Calculated properties

When HfAuGa (space group P-6m2) is calculated with r²SCAN, the ρa(300 K) is 44 micro-ohm cm and the resistivity ρc at T = 300 K is 89 micro-ohm cm.
When CdZn2Te3 (space group Cc) is calculated with r²SCAN+rVV10 and r²SCAN (remark: signs depend on the cell's orientation), the e31 component of the piezoelectric stress tensor is 0.00 C/m², the e32 component of the piezoelectric stress tensor is 0.01 C/m², the e33 component of the piezoelectric stress tensor is 0.01 C/m² and the e35 component of the piezoelectric stress tensor is 0.00 C/m².